First-principles data

formula	symmetry	theory	bulk modulus K [GPa]
La8In2Bi	C2/m	DFT (r2SCAN)	37
Ag1 Ir2 O6	P-31m	DFT (r2SCAN)	97
NiHf2N2	I4/mmm	DFT (r2SCAN)	258
Ti4PN2S	P-6m2	DFT (r2SCAN)	200
Rh3 Sr2 Zn1	R-3m	DFT (r2SCAN)	100
Au1 Ba1 In1 Pd1	R3m	DFT (r2SCAN)	54
La3GeS2	Immm	r2SCAN+rVV10	74
Cr1 Fe1 O8 P2	P21/m	r2SCAN+U	76
Mg1 Mn4 O22 Si8	P1	r2SCAN+U	80
Au1 Dy1 Ni4	F-43m	DFT (r2SCAN)	163
Ba1 Pd1 Sb1	P63/mmc	r2SCAN+rVV10	58
C1 O1 Zr6	R32	DFT (r2SCAN)	130
Ir4 Pd1 Sc5	P4/mmm	DFT (r2SCAN)	163
La2Cu2O5	C2/m	DFT (r2SCAN)	126
La5 Mg1	P4/mmm	DFT (r2SCAN)	24
Nb1 Sn2 Ti3	P-3m1	DFT (r2SCAN)	127
Al12 Ba2 Pd7	P-6	DFT (r2SCAN)	99
Cr1 Ho1 O3	Pnma	r2SCAN+U	212
Gd1 Te1	Fm-3m	r2SCAN+rVV10	65
TiCl3	P-1	r2SCAN+U+rVV10	18
Bi1 Ir1 La3 O1	P21/m	r2SCAN+rVV10	55
Bi4 O11 V2	P1	DFT (r2SCAN)	28
CsLa(CO3)2	C2/c	DFT (r2SCAN)	51
Ga3 La2 Mg1 Ni4	P-4m2	DFT (r2SCAN)	95
As2 Mn3 Ni3 P1	P-62m	DFT (r2SCAN)	121
Au1 Bi1 O6 Sr2	C2/m	DFT (r2SCAN)	105
Cu6 Mg1 Zn6	Immm	DFT (r2SCAN)	114
As1 Cu1 Hf1 Si1	P4/nmm	DFT (r2SCAN)	136
Ag2 Au1 Mg4	R-3m	DFT (r2SCAN)	61
2H-MoSeS	P63mc	r2SCAN+rVV10	55
Fe3 O14 P4 Sr1	P21/c	r2SCAN+U	96
Hf1 Ru2 Sc1	Fm-3m	DFT (r2SCAN)	184